We ran SevenNet-l3i5 (machine-learned potential) on a L21 VMn₂Al(1 1 0) slab (8.1 Å film) and found that its surface energy is 2.08 J/m².
We ran hybrid DFT (HSE06) on a zincblende GaSb(1 1 0) slab (6.5 Å film) and found that its ionization potential is 4.89 eV. Experiment gives the (110) surface of GaSb (F-43m) an ionisation energy of 4.76 eV (single crystal, (110) face, photoelectric threshold).
When an orthorhombic LiInSe₂(0 1 0) slab (12.6 Å film) is calculated with DFT-PBEsol, the ionization potential is 6.05 eV.
We ran DFT (r2SCAN) on the point defect Si_Ge in MgGeP₂ in #33 (1 in 8) and found that its calculated widest gap near the Fermi level is 1.713 eV and its calculated gap between filled and empty levels is 1.713 eV. Measurements on undoped MgGeP2 (sphalerite, F-43m) find a band gap of 2.0 eV.
When the (0 0 1) surface plane of tetrarooseveltite (BiAsO₄) (5.8 Å film) is calculated with BLYP, the ionization potential is 7.08 eV.
When the (1 0 0) surface plane of Ga₂AlSb₃ (gallium aluminum antimonide) in #119 (4.4 Å film) is calculated with PET-OMAD-S+D3(BJ) (machine-learned potential), the surface energy is 0.72 J/m².
We ran DFT-PBE on the point defect O_N (next to 1 Al and 5 Sc) in Sc₃AlN₄ (scandium aluminum nitride) in #65 (1 in 16) (remark: doubtful: it includes the strain energy of another functional's geometry) and found that its substitution energy is -2.91 eV.
We ran DFT-PBEsol on an AlBN₂(0 1 0) slab in #8 (5.3 Å film) and found that its electron affinity is 3.13 eV.
When an InB₂P₃(1 0 0) slab in #44 (6.8 Å film) is calculated with DFT (LDA), the electron affinity is 4.73 eV.
When a sheet of InGaSSe in P3m1 (4 layers) is calculated with PBE+D3, the mean electron mass is 0.17 electron masses.
When the point defect Al_Ti in ZrTiSe₃Te in #6 (1 in 4) is calculated with SevenNet-0 (machine-learned potential) (remark: doubtful: it includes the strain energy of another functional's geometry), the substitution energy is 0.97 eV.
We ran DFT (r2SCAN) on the (010) surface of Ga2Al3P5 in Cm (7.7 Å film) and found that its mean distance to the nearest neighbour is 2.328 Å, its distance between the film's outermost nuclei is 6.197 Å and its shortest distance between two atoms is 2.314 Å.